Simulation summary

At the r2SCAN, of the electrons alone, at long wavelengths level, monoclinic CaV2O6 (C2/m) shows a birefringence of 0.249 and a refractive index of 1.935. According to HSE06, triclinic Lu4Hf3O12 (P-1) has a lattice thermal conductivity in its best direction at 300 K by the Boltzmann equation in HSE06 of 3.58 W/(m K). At the r2SCAN level, tetragonal VSeBr (I-4m2) shows a volume of 23.6 Å³/atom. According to HSE06, monoclinic SrAl4O7 (C2/c) has a formation energy of -3.17 eV/atom. At the PET-MAD corrected by r2SCAN, by classical dynamics at 300 K level, hexagonal ScTiB4 (P6/mmm) (temperature: 1600) shows a linear thermal expansion at 300 K in dynamics under a potential corrected by DFT of 8.6 10⁻⁶/K. According to r2SCAN+rVV10, monoclinic LiSrB3S6 (Cc) has a phonon energy under which nine tenths of the ions' screening lies of 116 meV. At the HSE06 level, Pb2TiO(AsO4)2 (C2/c) shows a calculated least direct gap of 3.73 eV, a density of 6.66 g/cm³ and an energy above competing phases of 21 meV/atom. According to the spin-polarised Bethe-Salpeter equation (on G0W0's levels from HSE06), Cu3ZnV4O14 (P1) has an energy of the lowest d-d exciton by the Bethe-Salpeter equation of 1.32 eV.